Crystal, Case, Theory, Remark, Result
reactant complex of the gas-phase oxidative addition Ru(dmbd)(CO)2 + SiH2Cl2 → Ru(SiH2Cl)(dmbd)Cl(CO)2, "singlet; dmbd: 2,3-dimethylbutadiene", PBE0-D3(BJ)//ωB97X-D3(BJ), not checked against measurements, "enthalpy minus the summed enthalpies of the isolated reactants, all at 298 K -131.0 kJ mol⁻¹"
lone Nb adatom on a single pseudomorphic Nb layer supported on Mo(110), -, r²SCAN+rVV10, the added element's arrangement is assumed, "shortest interatomic distance to Nb at the equilibrium adsorption site (lowest in energy) 2.61 angstrom; height h at the preferred adsorption site, above the top atom of the clean surface 2.03 angstrom; atoms-in-molecules (AIM) charge at the lowest-energy site -0.07 e; magnitude of the adatom's Hirshfeld magnetic moment (spin only) at the lowest-energy site 1.71 μ_B"
gas-phase reaction ZnMe(NHtBu) → ZnMe + NHtBu, -, a collision-limit estimate on PBE0-D3(BJ), not checked against measurements, "log10 k∞ (s⁻¹), upper bound, 200 °C -16.1; log10 k∞ (s⁻¹), upper bound, 300 °C -10.0; log10 k∞ (s⁻¹), upper bound, 400 °C -5.8"
gaseous Fe(C4H6)(CO)2, name: (butadiene)dicarbonyliron, r²SCAN-D4//ωB97X-D3(BJ), not checked against measurements; a ground state's spin is unsure, first vertical ionization energy 7.84 eV; adiabatic ionization energy 6.97 eV; electron affinity (vertical) 1.44 eV; adiabatic electron affinity (AEA) 1.98 eV
bilayer heterojunction with a PtSe2 top layer and a polar CuInP2Se6 bottom layer, "(√3×√3)R30° on (1×1), polar layer strained to fit, with PtSe2 on its Cu-free face and its dipole pointing away from that face", r²SCAN+rVV10, not checked against measurements, "valence band maximum relative to the vacuum above (at 0.73 of the way from Γ to M in the supercell's folded zone) -5.947 eV; wavefunction weight on layer 1 from the bottom at the valence band edge Ev 14 %; wavefunction weight on layer 2 from the bottom at the valence band edge Ev 86 %; conduction-band minimum (CBM) at Γ in the folded zone, measured from the upper vacuum level -4.659 eV; wavefunction weight on layer 1 from the bottom at the conduction band edge Ec 97 %; wavefunction weight on layer 2 from the bottom at the conduction band edge Ec 3 %"
Ga2O3 with an amorphous structure, "Ga atom (bonded to 4 O; 3.87 Å from the defect) at an O vacancy (charge 0; the missing O was bonded to 4 Ga; nearest metals Ga at 1.5 Å, Ga at 1.8 Å, Ga at 2.3 Å, Ga at 2.3 Å and Ga at 3.4 Å)", HSE06 on r²SCAN geometries, such values missed their lab check; a learned potential made the glass, ⁷¹Ga quadrupolar coupling constant C_Q 14.0 MHz
"Si0.5Ge0.5(100)-(2×1), with one H on each dimer atom, after replacing 0.8 H per nm² by Cl", "reaction H(surface) + 1/2 Cl2(g) → Cl(surface) + 1/2 H2(g), 1.23 nm² cell", HSE06//r²SCAN+rVV10, r2SCAN+rVV10 missed its lab check on metals; one random arrangement of the alloy, mean ΔE_rxn from zero up to this coverage -1.66 eV
4 ML WSe2 with layer sequence (AbA)(BcB)(AbA)(BaB), "site letters run upward through the stack, cations lowercase and anions uppercase", rev-vdW-DF2 with spin-orbit coupling, not checked against measurements, atom-averaged electrostatic potential of layer 2 minus that of layer 1 (counting from the bottom) -40.3 mV; atom-averaged electrostatic potential of layer 3 minus that of layer 2 (counting from the bottom) 49.6 mV; atom-averaged electrostatic potential of layer 4 minus that of layer 3 (counting from the bottom) -8.8 mV
"HBr-adsorbed a-InGaZnO4 (7.7 HBr/nm², initially bare surface)", "removal of one surface atom as InBr3(g), A = 1.16 nm² per surface cell", r²SCAN+rVV10, "not checked against measurements; a rebuilt layer, which a real surface needn't reach; an upper bound; one patch of a glass that a learned potential made", "ΔE_rem (minimum over sites found, any ligands supplied by the surface) 2.26 eV"
wurtzite AlN with 16.7% Mg and 8.33% V on the cation sublattice, "0 GPa, Al36Mg8V4N48 quasirandom supercell, single configuration", r²SCAN+rVV10, -, "open-circuit LA velocity along c, vL^D 9.97 km/s"
Me-amd* + H2O* → HMe-amd* + OH* on the Ru(10-11) surface, "HMe-amd: N,N'-dimethylacetamidine, Me-amd: N,N'-dimethylacetamidinate", harmonic transition-state theory on r²SCAN+rVV10//rev-vdW-DF2, the same calculation in rev-vdW-DF2 missed its lab check on barriers, "log10 of the forward rate constant in s⁻¹ at 200 °C, per site at unit coverages 6.0; log10 of the forward rate constant in s⁻¹ at 300 °C, per site at unit coverages 6.8; log10 of the forward rate constant in s⁻¹ at 400 °C, per site at unit coverages 7.5; log10 of the site-normalized backward rate constant in s⁻¹ at unit coverages, 300 °C 5.1"
CH3CH2CH2C adsorbed on Co/Si-terminated CoSi(100), -, rev-vdW-DF2, this method missed its lab check, formation energy referenced to gas-phase CH4 and H2 2.77 eV